Computed values

gaseous Si(NH2)(NMe2), name: amido(dimethylamido)silicon by ωB97M-V//ωB97X-D3(BJ) → N 2p character of the orbital vacated on vertical ionization 36 %, Si 3p character of the orbital vacated on vertical ionization 26 %, Si 3s character of the orbital vacated on vertical ionization 23 %, H 1s character of the orbital vacated on vertical ionization 8 %, root-mean-square radius of the orbital emptied on vertical ionisation 1.9 Å
He + Bi system (two neutral atoms in free space), energies in the center-of-mass system, classical scattering by the repulsive branch of the lowest state identified by scalar-relativistic LDA (remark: not checked against measurements) → momentum transfer cross-section σmt at a collision energy of 100 eV 2.00 Å², momentum transfer cross-section σmt at a collision energy of 300 eV 1.03 Å², momentum transfer cross-section σmt at a collision energy of 1000 eV 0.435 Å², momentum transfer cross-section σmt at a collision energy of 3000 eV 0.172 Å²
orthorhombic tritantalum pentanitride, F-for-N substitution (F_N), 8f site, 3-fold Ta coordination, ⟨d⟩ = 2.01 Å by DD-RSH-CAM + a hydrogenic model with r2SCAN's band mass → transition level ε(+1/+2) measured from the VBM 2.29 eV, transition level ε(+1/+2) measured down from the CBM 0.01 eV, transition level ε(0/+1) measured from the VBM 2.30 eV, transition level ε(0/+1) measured down from the CBM 0.00 eV
Me-amd adsorbed on Si-terminated IrSi(011) (axes b < a < c), Me-amd: N,N'-dimethylacetamidinate by rev-vdW-DF2 → net QTAIM charge on the adsorbate -0.83 e, work-function difference between the surface with and without the adsorbate, one adsorbate per 1.57 nm² -1.12 eV, ω_max of the adsorbate (harmonic) 3087 cm^-1
AlN(10-10), with one F on each top Al and one H on each top N, etch step *AlF + *N + HF(g) + HF(g) → *AlF-F + *N-H + HF(g) (HF splitting its H-F bond over AlF and N, with a second HF as the proton's relay), 0.93 nm² cell by HSE06-D3(BJ)//r2SCAN+rVV10 → theoretical energy gap Eg of the thin slab with its surface states prior to the reaction 6.05 eV, slab HOMO energy vs. vacuum before the reaction step -9.18 eV, pre-reaction lowest unoccupied energy level of the slab with respect to vacuum -3.14 eV, theoretical thin-slab band gap including surface states after the reaction step and removal of any gaseous product 6.04 eV, highest occupied energy level of the slab relative to vacuum after the reaction step and removal of any gaseous product -9.15 eV, vacuum-aligned lowest unoccupied level of the product slab, free of gaseous products -3.10 eV
rutile titania (P4_2/mnm, No. 136), W interstitial (W_i), growth conditions chosen to minimise the dopant's formation energy, W chemical potential 0 eV referenced to the element by r2SCAN with HSE06 band edges (remark: a lower state may be missing; not checked against measurements) → charge-state +5 formation energy (EF at the VB maximum) -11.79 eV, charge-state +3 formation energy (EF at the VB maximum) -6.11 eV, charge-state +1 formation energy (EF at the VB maximum) -0.66 eV, charge-state 0 formation energy (EF at the VB maximum) 2.27 eV
a single Cu adatom on Ta(110) with Si in a quarter of its top layer by transition-state theory on RPBE with r2SCAN+rVV10's prefactor (remark: not checked against measurements; the added element's arrangement is assumed) → single-path hopping rate in the most favorable direction at 25 °C 16000 s⁻¹, single-path hopping rate in the most favorable direction at 100 °C 770000 s⁻¹, single-path hopping rate in the most favorable direction at 250 °C 6.5e+07 s⁻¹, single-path hopping rate in the most favorable direction at 400 °C 7.6e+08 s⁻¹
electron-impact ion-pair formation from gas-phase SnCl3Br giving SnCl2Br⁺ and Cl⁻ by B2GP-PLYP-D3(BJ)//ωB97X-D3(BJ) (remark: not checked against measurements) → minimum energy thermochemically required for the reaction at 0 K 8.47 eV
Zn(C2H5)(hfac)* on Cu(111), hfac: hexafluoroacetylacetonate by optB88-vdW//rev-vdW-DF2 (remark: the same calculation in rev-vdW-DF2 missed its lab check on binding energies) → harmonic Gibbs free energy of adsorption at 10 Pa and 200 °C 0.00 eV, harmonic Gibbs free energy of adsorption at 10 Pa and 300 °C 0.28 eV, harmonic Gibbs free energy of adsorption at 10 Pa and 400 °C 0.56 eV
Mo (molybdenum) (Im-3m, No. 229), Te_Mo at the (112) CTB by r2SCAN (remark: not checked against measurements) → E_seg at the site nearest the fault plane, negative for binding -0.368 eV, minimum segregation energy among sites near the fault, negative if attractive -0.397 eV
amorphous Si3N4 with 4.3 NH2 and 4.3 NH per nm², reaction [C3H4F3S]* + MoCl5 → Cl* + [C3H4F3S]MoCl4 at a full inhibitor layer of CF3C2H4SH (bound by CF3C2H4SH + NH2* → C3H4SF3* + NH3; 3.4 per nm²), 1.16 nm² cell by HSE06-D3(BJ)//r2SCAN+rVV10 (remark: not checked against measurements; its edge-sharing tetrahedra may be unusually reactive; one patch of a glass that a learned potential made; the slab has a lower form) → reaction energy to the adsorbed products, relative to the separated reactants -1.09 eV
abstraction reaction RuF5 + H → RuF4 + HF in the gas phase by PW6B95-D3(BJ)//ωB97X-D3(BJ) (remark: the same calculation in ωB97M-V missed its lab check on transition metals' reaction enthalpies) → enthalpy change from reactants to products at 298 K -309.6 kJ/mol
aqueous-phase scission of the germanium–silicon bond in GeHF2-SiH3 (a molecular model for SiGe) by HF, direct mechanism with no adduct intermediate, 3 additional explicit waters, etchant concentration 1 mol/L by LC-ωPBE-D3(BJ)/SMD//B3LYP-D4 (remark: this method missed its lab check; the change with temperature is unreliable; ωB97M-V's barriers for Ge and SiGe are far above those from measured etch rates) → log10(k_Eyring/s⁻¹) per bond at 80 °C with 1 mol/L etchant -16.3
CaMgPd (Pnma, No. 62), r2SCAN cell and atomic positions, with c > a > b by HSE06 + Boltzmann transport with a constant mean free path (remark: the same calculation in r2SCAN missed its lab check) → weak-field ordinary Hall coefficient at 295 K with the magnetic field along the a axis -1.52 ×10⁻¹⁰ m³/C, low-field ordinary Hall constant at 295 K for a field applied along the b direction (positive if hole-like) -0.514 ×10⁻¹⁰ m³/C, ordinary part of the weak-field Hall coefficient at 295 K for H//c (RH < 0 if electron-like) -0.670 ×10⁻¹⁰ m³/C, ordinary Hall coefficient R0 in the weak-field limit at 295 K, averaged over directions (negative for electron-like carriers) -0.900 ×10⁻¹⁰ m³/C
[Co(H3SiO4)(OH)(H2O)4](aq), octahedral, quartet, ligand bound by 1 O, protonated at O ×3; ligand, in any protonation state: silicate by ωB97M-V/SMD//B3LYP-D4 with no outer waters → HOMO energy -9.279 eV, LUMO energy level (E_LUMO, potentially a diffuse state) 0.498 eV, ΔE_solv (continuum model) -232.7 kJ/mol, molecular dipole moment 15.17 D
zinc-blende aluminium antimonide, Ga-for-Al substitution (Ga_Al), electrically neutral, 1x10^20 defects/cc by r2SCAN + T-matrix and Boltzmann transport (remark: this method missed its lab check) → mean inverse phonon lifetime at 0.5 THz from defect-induced force-constant changes alone 0.00037 ns⁻¹, mean inverse phonon lifetime at 1 THz from defect-induced force-constant changes alone 0.011 ns⁻¹, mean inverse phonon lifetime at 1.5 THz from defect-induced force-constant changes alone 0.14 ns⁻¹, mean inverse phonon lifetime at 2 THz from defect-induced force-constant changes alone 1.2 ns⁻¹, mean inverse phonon lifetime at 3 THz from defect-induced force-constant changes alone 0.91 ns⁻¹